First-principles data

fluorinated (-111) facet of m-HfO2 (θ_F = 18.3 nm⁻²), surface F atom (bonded to Hf; 0.5 Å below the adsorbate-free surface's top heavy atom) beside intact adsorbed hexafluoroacetylacetone (enol), at a coverage of 0.76/nm² by r2SCAN on r2SCAN+rVV10 geometries (remark: the surface is metastable, as it has a lower form; a bond of the surface opens) => atoms-in-molecules (AIM) charge on F in the ground state -0.68 e, Q_Bader of F (final state, incl. core-hole charge) 0.04 e
α-cristobalite SiO2 cut along the (101) plane and hydroxylated to 4.9 Q³ Si–OH groups per nm², etch step (*O)Si(OH)3 + H2O(g) → *OH + Si(OH)4(g) (H2O breaking the last Si-O back bond, with a neighbouring group of the surface as the proton's relay; once the site has reacted with 2 H2O), in-plane cell area of 1.63 nm² by transition-state theory on HSE06-D3(BJ)//r2SCAN+rVV10 with a CCSD(T) cluster correction (remark: r2SCAN+rVV10 missed its lab check on barriers) => log10 of the reaction rate per free site in s⁻¹ from the gas phase at 1 Torr and 25 °C -18.3, log10 of the reaction rate per free site in s⁻¹ from the gas phase at 1 Torr and 250 °C -10.2, log10 of the reaction rate per free site in s⁻¹ from the gas phase at 1 Torr and 600 °C -5.7, log10 k (k in s⁻¹, reaction from the adsorbed state, 25 °C) -17.1, log10 k (k in s⁻¹, reaction from the adsorbed state, 250 °C) -4.7, log10 k (k in s⁻¹, reaction from the adsorbed state, 600 °C) 1.9
clean (110) surface of molybdenum, reaction MoCl5 → MoCl4* + Cl* at a full inhibitor layer of pyridine (bound by pyridine → C5H4N* + ½ H2; 4.6 per nm²), less one molecule per cell,, A = 1.54 nm², P = 10 Pa by transition-state theory on rev-vdW-DF2//r2SCAN+rVV10 (remark: not checked against measurements; an upper limit; with estimated vibrations) => decadic logarithm of the reaction probability per incident molecule at 400 °C -0.2
molybdenite (molybdenum disulfide) (space group P6_3/mmc), molybdenum–sulfur divacancy (v_Mo–v_S), 2H polytype, at the measured lattice, charge 0, atom: S with 2 Mo at 2.35 to 2.36 Å, 2.5 Å from the defect by r²SCAN => QTAIM atomic charge of S in the ground state -0.56 e, shift in the QTAIM atomic charge of S from its value in the defect-free crystal 0.06 e
Lu-doped m-ZrO2 (P21/c), 6.25 cat% Lu, with 1.56% compensating O vacancies, epitaxially strained to the (001) plane of the polar phase at -2% biaxial strain, in its own lowest-energy orientation, single Zr30Lu2O63 SQS by HSE06 on r2SCAN+rVV10 geometries (remark: not checked against measurements) => theoretical band-gap energy (counting any defect levels) 5.10 eV
amorphous Ta2O5 with 4.7 OH per nm², reaction C5H7O2* + H* → Hacac at a full inhibitor layer of acetylacetone (enol) (bound by Hacac + OH* → C5H7O2* + H2O; 3.1 per nm²), 1.27 nm² cell by transition-state theory on r2SCAN+rVV10 (remark: this method missed its lab check on layers' densities and losses; a higher saddle may lie on the way; one patch of a glass that a learned potential made; other bonds change too; the loss may only thin the layer; the slab has a lower form) => log10 of the net rate per site in s⁻¹ at 150 °C, ignoring competing reactions -0.5, log10 of the net rate per site in s⁻¹ at 250 °C, ignoring competing reactions 2.2, log10 of the net rate per site in s⁻¹ at 350 °C, ignoring competing reactions 4.1, log10 of the net rate per site in s⁻¹ at 450 °C, ignoring competing reactions 5.4
interstitial H in amorphous In-Zn-O with an In/Zn atomic ratio of 1/3, averaged across sites by HSE (remark: a learned potential made the glass; not checked against measurements; the RPA puts such levels lower in energy; some of its traps are shallow in r2SCAN, and may ionise in a larger cell) => (−1/+1) transition level below the conduction band -0.99 eV, +1/-1 defect level depth below the conduction band edge (positive = below EC), after any hop to a lower-energy site in each charge state -0.97 eV, (+1/-1) transition level below the conduction band minimum (only hydride configurations counted for charge -1) -1.10 eV
Hf0.5Zr0.5O2:Ta,N (Pbcn, Ta cation fraction 6.25%, N anion fraction 3.12%), σ = 0, single SQS configuration, Hf15Zr15Ta2O62N2 by GGA-PBEsol (remark: not checked against measurements) => total energy relative to the ferroelectric orthorhombic phase (Pca21) 76.7 meV per formula unit
amorphous Al2O3 with 7.2 OH per nm², reaction O-H* + MoO2Cl2 → O-MoO2Cl* + HCl at a full inhibitor layer of methanethiol (bound by MeSH + OH* → CH3S* + H2O; 4.5 per nm²), less one molecule per cell,, 1.11 nm² cell by HSE06-D3(BJ)//r2SCAN+rVV10 (remark: not checked against measurements; an unconfirmed saddle; one patch of a glass that a learned potential made; the slab has a lower form) => energy of the transition state with respect to the separated reactants -0.11 eV, reaction barrier from the adsorbed state 1.53 eV
Li2PdH2 (space group I4/mmm), relaxed using the r2SCAN functional by HSE => ballistic conductance per unit area across the (001) plane 0.0526 ×10¹⁵ S/m², ballistic conductance per unit area across the (100) plane 0.239 ×10¹⁵ S/m², ballistic conductance per unit area across the (110) plane 0.239 ×10¹⁵ S/m², ballistic conductance per unit area across the (101) plane 0.229 ×10¹⁵ S/m², ballistic conductance per unit area across the (111) plane 0.235 ×10¹⁵ S/m²
Ir (iridium), silver-vacancy complex (Ag_Ir–v_Ir), lowest-energy state along the hop path by RPBE (remark: the same calculation in PBEsol missed its lab check) => trace of the relaxation volume tensor -2.5 Å³
gaseous sulfur hexafluoride (SF6), S atom (bonded to 6 F), molecule in vacuo by PBEsol ΔSCF on r2SCAN+rVV10 geometries => S 2p3/2 binding energy (referenced to the vacuum level, calibrated to one measured line) 179.57 eV, S 2p3/2 binding energy shift relative to S bonded to 2 H in gas-phase H2S 9.37 eV
gas-phase EI fragmentation pathway HOI + e⁻ → OH + I⁺ + 2e⁻ by ωB97M-V//ωB97X-D3(BJ) (remark: not checked against measurements) => thermochemical threshold at 0 K 12.25 eV
amorphous WO3 with 4.1 OH per nm² (a model of tungsten's native oxide), reaction Hf(OtBu)4 → Hf(OtBu)3* + OtBu* (Hf(OtBu)4 = tetrakis(tert-butoxo)hafnium), 1.46 nm² cell by ωB97M-V//r2SCAN+rVV10 (remark: not checked against measurements; one patch of a glass that a learned potential made) => ΔEr for forming the adsorbed products from the non-interacting reactants -1.48 eV
[Ta(C6H4O2)2(OH)(H2O)2](aq), pentagonal bipyramidal, singlet, ligand bound by 4 phenolic O; ligand, in any protonation state: catecholate by ωB97M-V/SMD//B3LYP-D4 with no outer waters => lowest Wiberg bond order from Ta to the ligand's phenolic O 0.66, highest Wiberg bond order from Ta to the ligand's phenolic O 0.70, Wiberg index for the tantalum–hydroxide bond 0.95, smallest WBI between Ta and a coordinated water molecule 0.32, highest Wiberg bond index (WBI) between Ta and a coordinated water molecule 0.36
Heusler LuCu2In (space group Fm-3m), (111)-oriented single crystal, current direction [10-1], completely diffuse boundary scattering at the surfaces by r2SCAN + a Boltzmann size-effect model (remark: not checked against measurements; its bulk resistivity comes from a calculation that missed its lab check) => line resistivity at 295 K (5 nm CD, aspect ratio 1) 46.7 μΩ cm, line resistivity at 295 K (10 nm CD, aspect ratio 1) 29.7 μΩ cm, line resistivity at 295 K (20 nm CD, aspect ratio 1) 21.4 μΩ cm